Computed values

With DFT (PBEsol), we obtain for substitutional Hf on the Ti site in TiV$_{5}$W$_{2}$ (space group I4/mmm) (1 in 4) an energy of substitution of 0.63 eV.
Calculations on substitutional Fe on the Pd site in PtPd$_{6}$Ag (space group Fm-3m) (1 in 24) with SevenNet-l3i5 (machine-learned potential) yield an energy of substitution of 0.08 eV.
Calculations on substitutional Be on the Pt site (site 3 of 3) in tetragonal Pt$_{3}$Al (space group P4/mbm) (1 in 24) with MS-B86bl (remark: doubtful: it includes the strain energy of another functional's geometry) yield an energy of substitution of -0.30 eV.
Calculations on substitutional Re on the Mn site (8-fold site) in Mn$_{3}$Al$_{4}$ (space group I4/mmm) (1 in 15) with PET-OMat-S (machine-learned potential) yield an energy of substitution of 0.28 eV.
With MACE-MPA-0 (machine-learned potential), we obtain for substitutional Sb on the As site (site 3 of 3) in ScAs$_{3}$S$_{6}$ (space group P2$_{1}$/m) (1 in 12) (remark: doubtful: it includes the strain energy of another functional's geometry) an energy of substitution of -0.19 eV.
With hybrid DFT (HSE06), we obtain for substitutional Ti on the Hf site in Hf$_{2}$NbPd$_{9}$ (space group P4/mmm) (1 in 4) an energy of substitution of 0.44 eV.
Calculations on substitutional Si on the Sb site in LaNiSb (space group P6$_{3}$/mmc) (1 in 8) with DFT-LDA (remark: doubtful: it includes the strain energy of another functional's geometry) yield an energy of substitution of 0.51 eV.
Calculations on substitutional Sn on the Ga site (next to 3 As and 1 P) in Ga$_{3}$Al$_{3}$P$_{2}$As$_{4}$ (space group Pmm2) (1 in 6) with DFT (PBEsol) yield an energy of substitution of 1.43 eV.